Calculated properties

Compound  Theory  Energy from the start [eV]
Si: silicon with 1 Ge and 1 Sb added, and 3 Si removed, in charge state −1, structure ca1f9a  Ours   (PBEsol)  -1.14
HfO2: monoclinic HfO2 with 2 Ta added, and 2 Hf and 1 O removed, in charge state +2, structure 4d1f4c  Ours   (PBEsol)  -0.44
SiO2: α-quartz with 1 N and 3 H added, in charge state +1, structure 0f9bcb  Ours   (PBEsol)  -6.30